DFT results

compound & space group & functional & remark & result \\
\hline
BaPd₂Au & R3̄m & PET-OMAD-S (machine-learned potential) & - & energy of formation -0.45 eV per atom \\
Nb₂CSi & Pmm2 & rMS-RPBEl & - & energy of formation -0.16 eV per atom \\
In₂Ga₃As₄Sb & R3m & r²SCAN & without LO-TO splitting & top optical phonon 253 cm⁻¹ \\
InAl3SbAs3 & P3m1 & r²SCAN & - & density 4.364 g/cm³; mean distance to the nearest neighbour 2.501 Å; lattice constant a 4.166 Å; lattice constant c 13.73 Å; mean distance from the Sb site to its 4 nearest neighbours 2.657 Å \\